Simulation summary

compound & space group & system & functional & remark & result \\
\hline
rhombohedral LaAlO3 & R-3c & Hf on Al's site next to Si on Al's site & HSE06 & - & association energy (positive if bound) for (Hf$_\text{Al}$-Si$_\text{Al}$)$^{••}$ formed from Hf$_\text{Al}^{•}$ + Si$_\text{Al}^{•}$ -0.03 eV \\
beta-Ga2O3 & C2/m & Sn on Ga's site next to Ti on Ga's site & r²SCAN & - & association energy (positive if bound) for (Sn$_\text{Ga}$-Ti$_\text{Ga}$)$^{••}$ formed from Sn$_\text{Ga}^{•}$ + Ti$_\text{Ga}^{•}$ -0.36 eV; association energy (positive if bound) for (Sn$_\text{Ga}$-Ti$_\text{Ga}$)$^{•}$ formed from Sn$_\text{Ga}^{•}$ + Ti$_\text{Ga}^{×}$ 0.02 eV \\
InGaZnO$_4$ & P2/m & nitrogen dopant on an oxygen site neighboring a tin dopant on an indium site, ordered alloy structure & r²SCAN & - & association energy (positive if bound) for (N$_\text{O}$-Sn$_\text{In}$)$^{•}$ formed from N$_\text{O}^{×}$ + Sn$_\text{In}^{•}$ -0.54 eV; association energy (positive if bound) for (N$_\text{O}$-Sn$_\text{In}$)$^{×}$ formed from N$_\text{O}$′ + Sn$_\text{In}^{•}$ 0.52 eV \\
alpha-quartz SiO$_2$ & P3$_2$21 & sulfur dopant on an oxygen site neighboring an interstitial copper atom & HSE06 & S_O–Cu_i(+2) is lower with its parts further apart & association energy (positive if bound) for (S$_\text{O}$-Cu$_\text{i}$)$^{••}$ formed from S$_\text{O}^{•}$ + Cu$_\text{i}^{•}$ 0.27 eV \\
HfZrO4 & Pc & Sc on Hf's site next to W on Hf's site, an ordered alloy & HSE06 & some electrons of Sc_Hf–W_Hf(-5) may be the host's own; some electrons of W_Hf(-6) may be the host's own; W_Hf(-6) may not be converged; the host may rearrange around W_Hf(-6) & association energy (positive if bound) for n-type limit, E$_F$ = E$_c$ -0.51 eV \\
4H-SiC & P6$_3$mc & silicon-on-carbon antisite defect neighboring an interstitial oxygen atom & r²SCAN & - & association energy (positive if bound) for (Si$_\text{C}$-O$_\text{i}$)$^{••}$ formed from Si$_\text{C}^{•}$ + O$_\text{i}^{•}$ 2.48 eV; association energy (positive if bound) for (Si$_\text{C}$-O$_\text{i}$)$^{×}$ formed from Si$_\text{C}^{×}$ + O$_\text{i}^{×}$ 0.71 eV; association energy (positive if bound) for (Si$_\text{C}$-O$_\text{i}$)′′ formed from Si$_\text{C}^{×}$ + O$_\text{i}$′′ 0.07 eV \\
rock-salt MgO & - & nitrogen dopant on an oxygen site neighboring a scandium dopant on a magnesium site & PBE0 & - & association energy (positive if bound) for (N$_\text{O}$-Sc$_\text{Mg}$)$^{••}$ formed from N$_\text{O}^{•}$ + Sc$_\text{Mg}^{•}$ -0.60 eV; association energy (positive if bound) for (N$_\text{O}$-Sc$_\text{Mg}$)$^{•}$ formed from N$_\text{O}^{×}$ + Sc$_\text{Mg}^{•}$ 0.06 eV; association energy (positive if bound) for (N$_\text{O}$-Sc$_\text{Mg}$)$^{×}$ formed from N$_\text{O}$′ + Sc$_\text{Mg}^{•}$ 1.00 eV \\
monoclinic ZrO$_2$ & - & scandium dopant on a zirconium site neighboring an interstitial fluorine atom & r²SCAN & Sc_Zr–F_i(0) can rearrange into a lower defect; the host may rearrange around Sc_Zr–F_i(0); Sc_Zr–F_i can rearrange into a lower defect; the host may rearrange around F_i(0); F_i can rearrange into a lower defect & association energy (positive if bound) for (Sc$_\text{Zr}$-F$_\text{i}$)$^{×}$ formed from Sc$_\text{Zr}^{×}$ + F$_\text{i}^{×}$ 0.41 eV \\
monoclinic HfO2 & P21/c & Ca on Hf's site next to interstitial Cu & PBE0 & - & association energy (positive if bound) for (Ca$_\text{Hf}$-Cu$_\text{i}$)$^{•}$ formed from Ca$_\text{Hf}$′ + Cu$_\text{i}^{••}$ 1.59 eV; association energy (positive if bound) for (Ca$_\text{Hf}$-Cu$_\text{i}$)$^{×}$ formed from Ca$_\text{Hf}$′′ + Cu$_\text{i}^{••}$ 1.41 eV; association energy (positive if bound) for (Ca$_\text{Hf}$-Cu$_\text{i}$)′ formed from Ca$_\text{Hf}$′′ + Cu$_\text{i}^{•}$ 0.78 eV; association energy (positive if bound) for (Ca$_\text{Hf}$-Cu$_\text{i}$)′′′ formed from Ca$_\text{Hf}$′′ + Cu$_\text{i}$′ 0.11 eV \\
α-Al2O3 & R-3c & C on Al's site next to Y on Al's site & HSE06 & C_Al–Y_Al(-4) has rearranged away from the named sites; the host may rearrange around C_Al–Y_Al(-4); the host may rearrange around C_Al(-3) & association energy (positive if bound) for (C$_\text{Al}$-Y$_\text{Al}$)′′′′ formed from C$_\text{Al}$′′′ + Y$_\text{Al}^{×}$ + e⁻ 2.58 eV \\
diamond cubic Si & Fd-3m & P on Si's site next to a vacancy of Si & HSE06 & - & association energy (positive if bound) for (P$_\text{Si}$-v$_\text{Si}$)$^{•}$ formed from P$_\text{Si}^{•}$ + v$_\text{Si}^{×}$ 0.73 eV; association energy (positive if bound) for (P$_\text{Si}$-v$_\text{Si}$)$^{×}$ formed from P$_\text{Si}^{•}$ + v$_\text{Si}$′ 1.26 eV \\
alpha-CaF$_2$ & - & lanthanum dopant on a calcium site neighboring a sodium dopant on a calcium site & PBE0 & the host may rearrange around La_Ca–Na_Ca(-2); the host may rearrange around La_Ca(-1) & association energy (positive if bound) for (La$_\text{Ca}$-Na$_\text{Ca}$)′′ formed from La$_\text{Ca}$′ + Na$_\text{Ca}$′ -0.25 eV \\
BN & F$\bar{4}$3m & magnesium dopant on a boron site neighboring an interstitial hydrogen atom & PBE0 & - & association energy (positive if bound) for (Mg$_\text{B}$-H$_\text{i}$)$^{•}$ formed from Mg$_\text{B}^{×}$ + H$_\text{i}^{•}$ 1.20 eV; association energy (positive if bound) for (Mg$_\text{B}$-H$_\text{i}$)$^{×}$ formed from Mg$_\text{B}$′ + H$_\text{i}^{•}$ 1.81 eV; association energy (positive if bound) for (Mg$_\text{B}$-H$_\text{i}$)′′ formed from Mg$_\text{B}$′ + H$_\text{i}$′ 0.12 eV \\
bixbyite Y$_2$O$_3$ & - & fluorine dopant on an oxygen site neighboring a nitrogen dopant on an oxygen site & HSE06 & - & association energy (positive if bound) for (F$_\text{O}$-N$_\text{O}$)$^{•••}$ formed from F$_\text{O}^{•}$ + N$_\text{O}^{••}$ -0.48 eV; association energy (positive if bound) for (F$_\text{O}$-N$_\text{O}$)$^{•}$ formed from F$_\text{O}^{•}$ + N$_\text{O}^{×}$ 0.08 eV; association energy (positive if bound) for (F$_\text{O}$-N$_\text{O}$)$^{×}$ formed from F$_\text{O}^{•}$ + N$_\text{O}$′ 0.39 eV; association energy (positive if bound) for (F$_\text{O}$-N$_\text{O}$)′′ formed from F$_\text{O}$′ + N$_\text{O}$′ -0.15 eV \\
zinc-blende SiGe & - & arsenic dopant on a silicon site neighboring a missing silicon atom, ordered alloy structure & HSE06 & As_Si–v_Si(-1) can rearrange into a lower defect & association energy (positive if bound) for E$_F$ = E$_v$ + E$_g$/2 0.45 eV \\
wurtzite ZnO & - & missing oxygen atom neighboring an interstitial hydrogen atom & HSE06 & the atom fills the vacancy & association energy (positive if bound) for (v$_\text{O}$-H$_\text{i}$)$^{•}$ formed from v$_\text{O}^{×}$ + H$_\text{i}^{•}$ 0.85 eV \\
hexagonal La$_2$O$_3$ & P$\bar{3}$m1 & germanium dopant on a lanthanum site neighboring a nitrogen dopant on an oxygen site & r²SCAN & - & association energy (positive if bound) for (Ge$_\text{La}$-N$_\text{O}$)$^{×}$ formed from Ge$_\text{La}^{•}$ + N$_\text{O}$′ 1.04 eV \\
wurtzite GaN & - & beryllium dopant on a gallium site neighboring a missing gallium atom & HSE06 & Be_Ga–v_Ga(0) can rearrange into a lower defect; Be_Ga–v_Ga can rearrange into a lower defect & association energy (positive if bound) for neutral pair from neutral constituents 0.92 eV \\
alpha-quartz GeO2 & P3121 & Y on Ge's site next to a vacancy of O & r²SCAN & Y_Ge can rearrange into a lower defect & association energy (positive if bound) for (Y$_\text{Ge}$-v$_\text{O}$)$^{•}$ formed from Y$_\text{Ge}$′ + v$_\text{O}^{••}$ 2.63 eV \\
Si$_2$N$_2$O & Cmc2$_1$ & aluminum dopant on a silicon site neighboring an oxygen-on-nitrogen antisite defect & PBE0 & - & association energy (positive if bound) for (Al$_\text{Si}$-O$_\text{N}$)$^{•}$ formed from Al$_\text{Si}^{×}$ + O$_\text{N}^{•}$ 0.82 eV; association energy (positive if bound) for (Al$_\text{Si}$-O$_\text{N}$)$^{×}$ formed from Al$_\text{Si}$′ + O$_\text{N}^{•}$ 1.55 eV \\
C & Fd$\bar{3}$m & substitutional tin neighboring a carbon self-interstitial & HSE06 & Sn_C–C_i(+1) may not be converged & association energy (positive if bound) for p-type limit, E$_F$ = E$_v$ 2.13 eV \\
CuAu-I ordered InGaAs$_2$ & P$\bar{4}$m2 & carbon dopant on an arsenic site neighboring a carbon dopant on an arsenic site, ordered alloy structure & HSE06 & the host may rearrange around C_As–C_As(0) & association energy (positive if bound) for neutral pair from neutral constituents 0.55 eV \\
ZB GaAs & - & indium dopant on a gallium site neighboring a tin dopant on a gallium site & HSE06 & - & association energy (positive if bound) for (In$_\text{Ga}$-Sn$_\text{Ga}$)$^{•}$ formed from In$_\text{Ga}^{×}$ + Sn$_\text{Ga}^{•}$ -0.01 eV \\
anatase TiO$_2$ & I4$_1$/amd & fluorine dopant on an oxygen site neighboring a missing titanium atom & r²SCAN & the host may rearrange around F_O–v_Ti(+1); the host may rearrange around v_Ti(0) & association energy (positive if bound) for (F$_\text{O}$-v$_\text{Ti}$)$^{•}$ formed from F$_\text{O}^{•}$ + v$_\text{Ti}^{×}$ 0.47 eV \\